Computed values

monoclinic AgAu3Pd2 in #12, (010) surface plane, 12.8 Å thick by PBEsol → calculated band gap 0.0 eV
tetragonal Zn2C in #136, (001) surface plane, 6.6 Å thick by optB86b-vdW → work function 5.1 eV